Simulation summary

compound & system & method & remark & In 3d core-level shift (CLS) from the mean In binding energy in the pristine film [eV] \\
\hline
amorphous InGaZnO4 & In atom (neighbours O at 2.04, 2.08, 2.11, 2.14 and 2.19 Å; nearest metal Ga at 2.93 Å; 3.88 Å from the defect) at an O vacancy (charge +2; the missing O was bonded to 1 In and 2 Ga; nearest metals In at 2.1 Å, Ga at 2.6 Å, Ga at 2.7 Å, Ga at 2.8 Å and Zn at 3.0 Å) & r2SCAN ΔSCF & not checked against measurements; a learned potential made the glass; includes a lasting rearrangement of the glass; without the cell's charged background, about 0.2 eV higher per unit of positive charge & -0.17 \\